DFT results

Q: What does DFT-LDA give for SnSi3CGe3 (Amm2) (remark: doubtful: it includes the strain energy of another functional's geometry)?
A: The formation energy is 0.4 eV/atom.

Task: estimate the WC result for L21 ScCu2Ga (remark: doubtful: it includes the strain energy of another functional's geometry).
Answer: formation energy -0.4 eV/atom

Q: What does GGA-PBEsol give for cubic Ca2NH (Fd-3m)?
A: The formation energy is -0.9 eV/atom.

Task: estimate the HSE06 hybrid DFT result for rhombohedral Ta3V3RhNi (R3).
Answer: formation energy -0.2 eV/atom

Q: What does PET-MAD-S 1.6 (machine-learned potential) give for monoclinic Ag4Cu (C2/c)?
A: The formation energy is 0.1 eV/atom.

Q: What does r2SCAN+SOC give for Rh2Ge (Pnma) (remark: doubtful: it includes the strain energy of another functional's geometry)?
A: The formation energy is -0.5 eV/atom.

Task: estimate the GGA-PBEsol result for orthorhombic Sr2HgP2 (Cmc21).
Answer: formation energy -0.9 eV/atom

Task: estimate the HSE06 hybrid DFT result for MgZn3S2TeSe (Pm) (remark: doubtful: it includes the strain energy of another functional's geometry).
Answer: formation energy -0.9 eV/atom